First-principles data

Within DFT (r2SCAN), Hf5Zr3O4 (space group No. 8) is found to have an average volume per atom of 15.5 Å³ per atom. Within DFT (r2SCAN), NaLiCdSnTe4 (space group I-4) is found to have a formation enthalpy of -0.66 eV atom⁻¹. Within PET-OMAD-S (machine-learned potential), In2Al2NP3 (space group No. 25) (uniaxial strain ∥ [010]: -3%) is found to have an energy relative to the unstrained structure of 6.827 meV per atom and a uniaxial stress (tension positive) of -3.747 GPa. Within PBEsol+D3, 2H-gallium(II) sulfide is found to have a softest optical mode frequency at q = 0 (negative if unstable) of 29.58 cm-1. NaGaAs (space group No. 12) (P = 1.5 GPa) was studied in rSCAN, where its calculated energy gap equals 0.52 eV. In experiments on unstrained WSe2 (2H, P63/mmc), the smallest direct gap is 1.71 eV (77 K, A exciton transition energy, exciton binding not added). 2H-tungsten diselenide (uniaxial strain ∥ [11-20]: -3%) was studied in DFT (LDA), where its calculated lowest direct bandgap equals 1.625 eV. CrB-type YSi (space group Cmcm) was studied in HSE12, where its DOS within ~0.2 eV of EF equals 0.389 states/eV per atom and its Fermi velocity averaged over the Fermi surface equals 5.672 10⁵ m/s. CsVCl6 (space group No. 148) was studied in DFT (r2SCAN) (remark: doubtful), where its average electron effective mass equals 2.74 m₀.